First-principles data

1. triclinic tantalum niobium oxide TaNb3O10 (space group P1), neutral oxygen vacancy (site 10 of 10), calculated in a cell of 28 atoms: HSE06 computed widest gap in the density of states around EF 2.171 eV, computed occupied-unoccupied gap 1.215 eV
2. wurtzite-stannite Cu2CdSiS4, gold incorporated on the silicon sublattice, substituted fraction x = 1/4: r2SCAN substitution energy E_sub 3.58 eV
3. cubic hafnium sulfide HfS2 (space group Fd-3m), (001) slab, 12.8 Å thick layer: HSE06 E_vac − E_CBM 4.92 eV
4. rhombohedral intermetallic Y4CuZn2Ga (space group R-3m), (11-20) slab, 7.4 Å thick layer: HSE03 near-Fermi-level density of states (DOS, window half-width ≈ 0.2 eV) 0.743 states/eV per atom
5. UAuSn (space group P63/mmc), (11-20) surface, 10.0 Å film: LDA magnetization M 0.94 μB per atom
6. intermetallic Ir8Rh, (100)-oriented film, around 8 Å thick, {110} surface in the parent cubic setting, substitutional Au on the outermost Ir sites: vdW-DF-cx near-Fermi-level density of states (DOS, window half-width ≈ 0.2 eV) 1.280 states/eV per atom
7. trigonal thallium zirconium fluoride Tl2ZrF6 (space group P-3m1), (10-10) slab, 10.5 Å thick layer: GW (G0W0 from PBEsol) (remark: doubtful) computed bandgap 8.36 eV
8. intermetallic Ta5Nb2, (101)-oriented film, approximately 10 Å thick, {710} in cubic notation: r2SCAN E_vac − EF 3.72 eV
9. tetragonal molybdenum silicide Mo2Si (space group I4/mcm): HSE06 near-Fermi-level density of states (DOS, window half-width ≈ 0.4 eV) 0.557 states/eV per atom
10. PtZnIn (space group F-43m): PET-OMAD-S (machine-learned potential) ΔEf -0.35 eV/atom
11. orthorhombic barium rhodium germanide Ba2Rh5Ge4 (space group Fmmm), neutral native barium interstitial, calculated in a cell of 33 atoms: HSE12s near-Fermi-level density of states (DOS, window half-width ≈ 0.4 eV) 0.274 states/eV per atom
12. tetragonal intermetallic TiAl8 (space group I4/mmm), (110) slab, 12.2 Å thick layer: EAM (force field) surface energy 0.68 J m-2